Simulation summary

Ag2 O7 Pt2 (Fd-3m, no. 227)
functional: DFT-r2SCAN
net spin moment (with spin-orbit coupling): 0.89 μB per formula unit